Nb$_3$TiB$_4$ (space group No. 25) was studied in PET-OMAD-S (machine-learned potential), where its formation energy from the elements equals -0.87 eV per atom.